DFT results

According to r2SCAN meta-GGA, Ca₂Ni₄Sb₃As (space group P4̄m2) has a mean Ca Bader volume of 13.9 Å3, a mean Ni Bader volume of 15.6 Å3, a mean Sb Bader volume of 25.7 Å3 and a mean As Bader volume of 21.4 Å3.
According to r2SCAN+rVV10, C₁₂H₁₂CdN₄O₅S (space group P1̄) has a mean Cd Bader volume of 15.3 Å3, a mean C Bader volume of 9.7 Å3, a mean O Bader volume of 17.3 Å3, a mean N Bader volume of 14.4 Å3, a mean H Bader volume of 4.9 Å3 and a mean S Bader volume of 24.8 Å3.
According to r2SCAN+rVV10, LaYSe3 (space group Pnma) has a mean La Bader volume of 21.2 Å3, a mean Y Bader volume of 15.3 Å3 and a mean Se Bader volume of 31.5 Å3.
According to r2SCAN meta-GGA, Y₂ZrFe₉ (space group R3̄m) has a mean Y Bader volume of 14.8 Å3, a mean Zr Bader volume of 15.6 Å3 and a mean Fe Bader volume of 15.3 Å3.
At the r2SCAN meta-GGA level, ZnB₄O₇ (zinc tetraborate) (space group Cmcm) shows a mean Zn Bader volume of 9.1 Å3, a mean B Bader volume of 1.2 Å3 and a mean O Bader volume of 11.0 Å3.
According to r2SCAN+U, Pu₃F₈ (space group Pm3̄m) has a mean Pu Bader volume of 19.4 Å3 and a mean F Bader volume of 15.4 Å3.
According to r2SCAN meta-GGA, SmSbO₄ (samarium orthoantimonate) (space group P2₁/c) has a mean Sm Bader volume of 15.1 Å3, a mean Sb Bader volume of 9.1 Å3 and a mean O Bader volume of 13.4 Å3.
According to r2SCAN+U, Li₂CeYF₈ (space group I4̄) has a mean Li Bader volume of 3.1 Å3, a mean Ce Bader volume of 16.7 Å3, a mean Y Bader volume of 11.7 Å3 and a mean F Bader volume of 14.7 Å3.
According to r2SCAN+rVV10, CsTlBr₂ (space group R3̄m) has a mean Cs Bader volume of 40.0 Å3, a mean Tl Bader volume of 34.3 Å3 and a mean Br Bader volume of 43.7 Å3.
According to r2SCAN meta-GGA, BaLa₂F₈ (space group C2/m) has a mean Ba Bader volume of 22.6 Å3, a mean La Bader volume of 17.3 Å3 and a mean F Bader volume of 13.4 Å3.
According to r2SCAN meta-GGA, Fe₅ZnGa₂ (space group I4/mmm) has a mean Fe Bader volume of 12.1 Å3, a mean Zn Bader volume of 12.3 Å3 and a mean Ga Bader volume of 13.5 Å3.
At the r2SCAN meta-GGA level, CaFeSi₃ (space group I4mm) shows a mean Ca Bader volume of 12.5 Å3, a mean Fe Bader volume of 15.3 Å3 and a mean Si Bader volume of 17.4 Å3.